Calculated properties

Formula, Symmetry, Method, Lowest Γ-point phonon frequency excluding acoustic modes (imaginary reported as negative) [cm⁻¹], Phonon-limited basal-plane resistivity at 300 K [μΩ cm], Phonon-induced electrical resistivity in the c direction at 300 K [μΩ cm], Electron-phonon coupling parameter, Electronic mean free path ℓ at 300 K [nm]
C₂HfTi, "I4₁/amd, #141", GGA-PBEsol, 174.2, 18.30, 15.71, 0.211, 18.08